Calculated properties

Calculations on a surface Zr atom (bonded to 6 O, and to O of the adsorbate; 1.3 Å below the adsorbate-free surface's top heavy atom) beside the adsorbed product of the step O-Zr(C5H5)(NMe2)2* + H2O → O-Zr(C5H5)(NMe2)(OH)* + HNMe2 (earlier: ZrCp(NMe2)3 binds at O-H and loses NMe2 as HNMe2) on monoclinic ZrO2(-111) hydroxylated to 4.5 bridged OH groups/nm² (coverage 0.75 × 10¹⁴ cm⁻²) with r2SCAN ΔSCF on r2SCAN+rVV10 geometries (remark: its lab check passed, but had no case like this; the product may have lower forms; less sure for a transition metal in a compound) yield a Zr 3d5/2 BE shift from the substrate signal of 0.28 eV, an initial-state term of ΔE_B(Zr 3d5/2) relative to the substrate line of 0.18 eV and a core-hole screening contribution to the Zr 3d5/2 BE shift relative to the substrate signal of 0.10 eV. With PBEsol ΔSCF on r2SCAN+rVV10 geometries, we obtain for a Zr atom (bonded to 4 Cl, and to 3 N of the surface) of intact adsorbed ZrCl4 on clean β-Si3N4(0001) surface (coverage 0.67 × 10¹⁴ cm⁻²) (remark: not checked against measurements; the surface is metastable, as it has a lower form; less sure, as electrons probably drifted into a level that the hole pulls down; less sure for a transition metal in a compound) a Zr 3d5/2 binding energy shift relative to Zr bonded to 4 Cl in gas-phase ZrCl4 of -1.79 eV. With r2SCAN ΔSCF on r2SCAN+rVV10 geometries, we obtain for a Zr atom (in a molecule with no bond to the surface; bonded to 3 N and 5 C) of intact adsorbed ZrCp(NMe2)3 on a-SiO2 (4.1 Si-CH3/nm²) (coverage 0.69 × 10¹⁴ cm⁻²) (remark: not checked against measurements; one small patch, and a learned potential made the glass; less sure for a transition metal in a compound) a core-level Zr 3d5/2 binding-energy shift (relative to Zr bonded to 3 N and 5 C in gaseous ZrCp(NMe2)3) of -0.68 eV, an initial-state part of the Zr 3d5/2 shift (relative to Zr bonded to 3 N and 5 C in gaseous ZrCp(NMe2)3) of -0.09 eV and a final-state (screening) part of the Zr 3d5/2 shift (relative to Zr bonded to 3 N and 5 C in gaseous ZrCp(NMe2)3) of -0.59 eV. Calculations on a Zr atom (bonded to 4 N, and to O and Ru of the surface) of intact adsorbed Zr(NMe2)4 on O(2×2)/Ru(0001) surface with hcp-site O at 1/4 ML coverage (coverage 0.99 × 10¹⁴ cm⁻²) with r2SCAN ΔSCF on r2SCAN+rVV10 geometries (remark: not checked against measurements; less sure for a transition metal in a compound) yield a core-level Zr 3d5/2 binding-energy shift (relative to Zr bonded to 4 N in gaseous Zr(NMe2)4, after adding the adsorbate-free surface's work function) of 0.21 eV, an initial-state part of the Zr 3d5/2 shift (relative to Zr bonded to 4 N in gaseous Zr(NMe2)4, after adding the adsorbate-free surface's work function) of 2.36 eV and a final-state (screening) part of the Zr 3d5/2 shift (relative to Zr bonded to 4 N in gaseous Zr(NMe2)4, after adding the adsorbate-free surface's work function) of -2.15 eV. Calculations on a Zr atom (in C4H12N2Zr; bonded to 2 N, and to 3 O of the surface) of the adsorbed product of the step O-H* + O-Zr(NMe2)3* → (O)2Zr(NMe2)2* + HNMe2 (earlier: Zr(NMe2)4 binds at O-H and loses NMe2 as HNMe2) on hydroxylated α-Al2O3(0001), with 15.3 bridging OH per nm² (coverage 0.73 per nm²) with r2SCAN ΔSCF on r2SCAN+rVV10 geometries (remark: not checked against measurements; the product may have lower forms; less sure for a transition metal in a compound) yield a core-level Zr 3d5/2 binding-energy shift (relative to Zr bonded to 4 N in gaseous Zr(NMe2)4) of -0.32 eV, an initial-state part of the Zr 3d5/2 shift (relative to Zr bonded to 4 N in gaseous Zr(NMe2)4) of 0.12 eV and a final-state (screening) part of the Zr 3d5/2 shift (relative to Zr bonded to 4 N in gaseous Zr(NMe2)4) of -0.44 eV.